{"formula": "CoF6Mn", "sg": "#148", "xc": "hybrid DFT (HSE06)", "remark": "not the ground state; doubtful", "hole eff. mass (directional harmonic avg.) [mₑ]": 6.878}
{"formula": "AgGa2Ge", "sg": "#123", "xc": "PET-OMAD-S (machine-learned potential)", "compression modulus [GPa]": 69}